Simulation summary

compound; space group; functional; resistivity times mean free path along worst axis [×10⁻¹⁶ Ω m²]
Y₃Ni₄Ga₄; Immm; DFT (r2SCAN); 20.4